Computed values

We ran PBEsol on interstitial Mo in HfO2 (Pca21) (in the lowest form on its migration path) (remark: a rival form or path lies close; not checked against measurements) and found that its charge-state +2 relaxation volume, Fermi level pinned to the valence band edge is 14.8 Å³ and its defect relaxation volume in charge state +2 at E<sub>F</sub> = E<sub>CBM</sub> is 18.5 Å³. When the Ag interstitial (Ag<sub>i</sub>) in 3C-silicon carbide (lowest-energy structure on the migration pathway) is calculated with PBEsol (remark: a rival form or path lies close; not checked against measurements), the charge-state +1 relaxation volume, Fermi level pinned to the valence band edge is 19.6 Å³ and the defect relaxation volume in charge state +1 at E<sub>F</sub> = E<sub>CBM</sub> is 18.9 Å³.